DFT results

amorphous InGaZnO4 of low density (4.75 g/cm³), Ga atom (neighbours O at 1.81, 1.86, 1.86 and 1.88 Å; nearest metal Ga at 3.12 Å), defect-free, quenched sample 1; r2SCAN (remark: not checked against measurements; a learned potential made the glass); Ga 1s binding energy shift in the initial-state approximation, relative to the Ga mean in the pristine film -0.03 eV
low quartz (silicon dioxide), boron–tin complex (B_Si–Sn_Si), charge 0, spin 1/2, about C1 symmetry, nucleus: Si with 4 O at 1.60 to 1.62 Å, 3.44 Å from the atom with the most spin; HSE06 (remark: the isotropic part lacks core polarization); ²⁹Si isotropic hyperfine coupling constant 1.05 MHz; anisotropic HF interaction constant b for ²⁹Si (defined by A∥ = a + 2b) -0.29 MHz